Simulation summary

| formula | space group | method | remark | enthalpy of mixing ΔH_mix from the P4/mmm end members Ti2WAl and Nb2WAl [meV atom⁻¹] |
|---|---|---|---|---|
| tetragonal intermetallic TiNb3W2Al2 | I4mm | LDA (VWN) | doubtful: it includes the strain energy of another functional's geometry | -20.54 |